reaction Mo((CH3)3CNH)((CH3)3CN)(NH2)* → Mo((CH3)3CN)(NH2)* + (CH3)3CNH* on Mo/N-terminated β-Mo2N(001)
functional: r2SCAN+rVV10//rev-vdW-DF2
remark: this method puts whole depositions too far uphill; the program warned about an electronic state
reaction energy at infinite separation of the adsorbed species: -0.08 eV

NiAl(110) surface carrying 17.3 adsorbed chlorine atoms per nm², with no adsorbates beforehand, removal of one surface atom as AlCl3(g), periodic surface cell, 0.92 nm² in area
functional: r2SCAN+rVV10
remark: not checked against measurements; a rebuilt layer, which a real surface needn't reach; an upper bound; r2SCAN+rVV10's magnetism here may be an artefact
removal energy at the easiest site found, with any ligands taken from the surface: 0.87 eV

InGaZnO4 (IGZO) (P2/m, monoclinic), selenium dopant on an oxygen site (SeO), with an ordered cation distribution, O site with local environment 1 Ga + 3 In, mean neighbour distance 2.15 Å, net spin moment 1 μB when the charge is +1 and 0 μB when it is 0, in a metastable geometry when it is +1
functional: HISS
remark: one charge is never the lowest (negative U); such values missed their lab check
vertical emission energy for radiative electron capture at charge state +1: 1.72 eV
vertical defect-to-conduction-band transition energy, initial charge 0: 3.64 eV
vertical emission energy for radiative hole capture at charge state 0: 0.40 eV
optical ionization energy (vertical) for hole detrapping from charge +1: 2.32 eV

Al(N(CH3)3) adsorbed on Co(0001)
functional: rev-vdW-DF2
remark: this method missed its lab check
formation energy ΔEf with respect to solid aluminum and gaseous CH4, NH3 and H2: 0.89 eV

gaseous triethoxoantimony (Sb(OEt)3), C atom (bonded to 3 H and C; one of 3 alike), free molecule
functional: HSE06 ΔSCF on r2SCAN+rVV10 geometries
remark: its lab check passed, but lacked some of these elements
C 1s binding energy (referenced to the vacuum level, calibrated to one measured line): 290.44 eV
EB(C 1s) − EB(C 1s of C bonded to 4 H in gas-phase CH4): -0.40 eV

gas-phase dissociation c-Si5H10 → H9Si5 (SMILES [SiH]1[SiH2][SiH2][SiH2][SiH2]1) + H, parent molecule: cyclopentasilane
functional: r2SCAN-D4//ωB97X-D3(BJ)
remark: not checked against measurements
bond dissociation energy D_0: 3.46 eV

gas-phase dissociation TiCl3(OiPr) → TiCl2(OiPr) + Cl
functional: PBE0-D3(BJ)//ωB97X-D3(BJ)
remark: not checked against measurements
bond dissociation energy D_0: 3.97 eV

gaseous P(SiH3), name: (silyl)phosphorus
functional: ωB97M-V//ωB97X-D3(BJ)
GS spin multiplicity: 3

gaseous La(OMe), name: methoxolanthanum
functional: ωB97M-V//ωB97X-D3(BJ)
proportion of La 5d character in the extra electron's orbital in the optimised anion structure: 94 %
proportion of the additional electron's orbital in the relaxed negative ion not described by the free atoms' occupied shells: 6 %
root-mean-square (RMS) radius of the orbital occupied by the extra electron in the geometry-optimized anion: 2.0 angstrom

*Ti(NH)Cl3 → *Ti(NH)Cl2 + *Cl on the N/Ti-terminated TiN(100) facet
functional: optB88-vdW//rev-vdW-DF2
remark: the same calculation in rev-vdW-DF2 missed its lab check
activation energy from the adsorbed reactant: 0.84 eV

gaseous AlMe(Me-amd), name: (N,N'-dimethylacetamidinato)(methyl)aluminium
functional: binary-encounter-Bethe (BEB) theory on Hartree-Fock orbitals with an ωB97M-V threshold
remark: not checked against measurements
electron-impact total ionization cross section (TICS) at 8 eV: 0.851 Å²
electron-impact total ionization cross section (TICS) at 10 eV: 1.59 Å²
electron-impact total ionization cross section (TICS) at 12 eV: 2.50 Å²
electron-impact total ionization cross section (TICS) at 15 eV: 4.21 Å²
electron-impact total ionization cross section (TICS) at 20 eV: 8.26 Å²
electron-impact total ionization cross section (TICS) at 30 eV: 14.3 Å²

a-SiO2 (4.1 Si-CH3/nm²), tricarbonyl(trimethylenemethane)ruthenium adsorbed, 1.45 nm² of surface per supercell
functional: r2SCAN+rVV10
remark: one patch of a glass that a learned potential made; the slab may have a lower form
supercell dipole moment change due to adsorption, positive when the positive end points to the vacuum: -0.02 e Å
vibrational zero-point term in the adsorption energy: 0.01 eV
entropy change on adsorption (harmonic approximation, 250 °C, 1 bar): -170 J/(mol K)

Cu at the coincidence interface of Rh(111) with bcc Ta(110), area per solute 0.75 nm², surface cell ratio 6:5, relative rotation 19.5°, residual Ta strain -0.4% / -2.4%
functional: RPBE
remark: the same calculation in r2SCAN missed its lab check; an idealized interface, with no sites tried inside the Ta; the conductor would break within itself first
Rice-Wang change in work of separation per solute atom, solute on the Rh fracture surface (negative if embrittling): -0.21 eV

N_O defect in a-In-Zn-O (In/Zn = 1/1), averaged across sites
functional: hybrid DFT (HSE06)
remark: a learned potential made the glass; not checked against measurements, and a related check on crystals missed; a single hole may be bound too weakly
effective Hubbard correlation energy U of the defect: -0.02 eV

gaseous WHF, name: fluorohydridotungsten
functional: ωB97M-V//ωB97X-D3(BJ)
energy of the optimised cation relative to the vertically ionised molecule: -0.23 eV

diamond cubic Si (Fd-3m), Al on Si's site next to C on Si's site, charge -1, atom: Si with 3 Si at 2.34 to 2.37 Å and 1 Al at 2.47 Å, 2.5 Å from the defect
functional: PBEsol ΔSCF on r2SCAN geometries
remark: such values missed their lab check; one k-point can split like atoms by about 0.3 eV; the frozen core may make Si's shifts 10 to 20% too large
binding-energy shift of the Si 2p photoemission peak from its position in the defect-free material: -0.72 eV

4H-SiC (P63mc), C on Si's site next to interstitial O, 4H polytype, charge 0, C1 symmetry, local vibrational mode: the highest of 6, an asymmetric C-O-Si stretch
functional: HSE06 at r2SCAN's lattice
ν_harm: 1273 cm⁻¹

amorphous HfO2 with 6.7 OH per 100 Å² of surface, full inhibitor layer of pyrrole (bound by pyrrole + OH* → C4H4N* + H2O), A = 1.19 nm², θ = 3.3 molecules nm⁻²
functional: optB88-vdW//r2SCAN+rVV10
remark: r2SCAN+rVV10 missed its lab check on layers' densities and losses; one patch of a glass that a learned potential made; the full layer is unfavourable at 200 °C and 100 Pa
mean energy of reaction per molecule: 0.40 eV
reaction energy of putting back the most weakly held molecule: 0.45 eV

Pt-doped Cu(100) (one substitutional dopant, site 1.8 Å below the surface)
functional: rev-vdW-DF2
Pt z-coordinate relative to the top atoms of the clean slab (positive towards vacuum): -1.68 angstrom
off-center displacement of Pt: 0.07 angstrom
shortest Pt–Cu distance: 2.57 angstrom
partial charge on Pt from Bader analysis: -0.62 e
maximum atomic displacement d_max in the host: 0.10 angstrom

NH3 on Mo(110) with 2.7 preadsorbed CH2CHCH2 per nm², slab area 1.12 × 10⁻¹⁴ cm² per cell
functional: rev-vdW-DF2
Bader charge on the adsorbate (net): 0.04 e
work function shift upon adsorption: -0.42 eV
ω_max of the adsorbate (harmonic): 3425 cm⁻¹

gaseous Pt(acac)2, name: bis(acetylacetonato)platinum
functional: ωB97M-V//ωB97X-D3(BJ)
energy of the optimised cation relative to the vertically ionised molecule: -0.16 eV

pristine Pt(111), MoCl5 adsorbed on a full inhibitor layer of aniline (bound by aniline → aniline*; 1.8 per nm²), supercell area 1.67 nm², p_gas = 10 Pa
functional: transition-state theory on rev-vdW-DF2//r2SCAN+rVV10
remark: not checked against measurements; with estimated vibrations
log10 of the equilibrium site occupancy (fraction of sites) by the intact molecule at 400 °C, neglecting reactions: -0.2

the gas-phase reaction Mo(MeCp)(CO)2(NO) + SiH(NH2)3 → MoH(CO)2(NO) + Si(NH2)3(cyclo[C(CH3)CHCHCHCH]), second reactant: a molecular model of a hydride on nitride; surface modeled: silicon nitride
functional: ωB97X-D3(BJ)
new Mo–H bond length in the first product: 1.79 angstrom
Mo–H Mayer bond order in the first product (new bond): 0.90
Hirshfeld stockholder charge on the first product's molybdenum atom: 0.47 e
length of the newly formed Si–C bond in the second product: 1.92 angstrom
BO_Mayer(Si–C) of the new bond in product 2: 0.86
Hirshfeld partial charge q(Si) in the second product: 0.45 e

wurtzite cadmium sulfide (P6_3mc, hexagonal), interstitial molybdenum atom (Mo_i), using elemental reference phases for the atomic chemical potentials
functional: rev-vdW-DF2 with HSE06 band edges
remark: a lower state may be missing; an unsure finite-size correction; not checked against measurements
defect formation energy at mid-gap: 3.11 eV
thermodynamically stable charge state at EF = E_VBM + Eg/2: 3 e

the reaction Ru(dmbd)(CO)3* → Ru(dmbd)(CO)2* + CO* on Ru(0001) precovered with 7.5 H per nm², 1.59 nm² cell, dmbd: 2,3-dimethylbutadiene
functional: harmonic transition-state theory on rev-vdW-DF2
remark: this method missed its lab check on clean surfaces' barriers; a ligand is bound by another atom than usual; may be too fast, as any rise to the separated fragments isn't counted
log10(kf/s⁻¹) at 200 °C: 11.2
log10(kf/s⁻¹) at 300 °C: 11.7
log10(kf/s⁻¹) at 400 °C: 12.0

clean NiSi(010) surface (indexed in Pnma with b as the shortest axis), surface Ni atom (bonded to 4 Si, and to C of the adsorbate; level with the adsorbate-free surface's top heavy atom) beside reacted CF2 (split into CF (on Ni and Si) and F (on Si)), adsorption density 0.89 nm⁻²
functional: r2SCAN on r2SCAN+rVV10 geometries
remark: the thin slab distorts; the surface is metastable, as it has a lower form; other products may be lower
Bader effective charge of nickel in the ground state: -0.35 e
Bader charge on Ni in the core-hole state, including the charge of the hole: -0.01 e

hydroxylated monoclinic ZrO2(-111), with 4.5 bridging OH per nm², reaction O-H* + Hf(NMe2)4 → O-Hf(NMe2)3* + HNMe2 (Hf(NMe2)4 = tetrakis(dimethylamido)hafnium) at a full inhibitor layer of butanal (bound by butanal + H* → C4H9O*; 3.0 per nm²), less one molecule per cell,, 1.33 nm² cell
functional: HSE06-D3(BJ)//r2SCAN+rVV10
remark: not checked against measurements; the separated products may be too high
overall reaction energy, separated reactants to separated products: -2.63 eV

Sn2Ga3Ni5 (Cmcm, orthorhombic), DFT-r2SCAN optimised structure, a0 < c0 < b0
functional: DFT-PBEsol
Sharvin conductance per unit area through the (111) plane: 0.685 ×10¹⁵ S/m²

free pair of neutral phosphorus and rubidium atoms, lowest state found, E_int/Vnn, with Vnn the nuclear repulsion energy
functional: scalar-relativistic r2SCAN
remark: not checked against measurements
interatomic screening function at 0.5 Å separation: 0.0707
interatomic screening function at 0.6 Å separation: 0.0477
interatomic screening function at 0.7 Å separation: 0.0339
interatomic screening function at 0.8 Å separation: 0.0254
interatomic screening function at 0.9 Å separation: 0.0195
interatomic screening function at 1 Å separation: 0.0147

gas-phase reaction e + GaCl2(OSiH3) → GaCl2 + SiH3O⁺ + 2e with rearrangement of the cation
functional: r2SCAN-D4//ωB97X-D3(BJ)
remark: not checked against measurements
thermochemical threshold at 0 K: 10.56 eV

NiCp(NO) adsorbed on Ni-terminated δ-Ni2Si(100) (axes b < a < c)
functional: rev-vdW-DF2
d(Ni–N) in the adsorbate: 1.84 angstrom
d(N–O) in the adsorbate: 1.20 angstrom

the gas-phase reaction IrBr → Ir + Br
functional: r2SCAN-D4//PBE0-D3(BJ)
remark: not checked against measurements; spin-orbit coupling is treated only roughly
enthalpy of bond dissociation at 298 K: 310.7 kJ mol⁻¹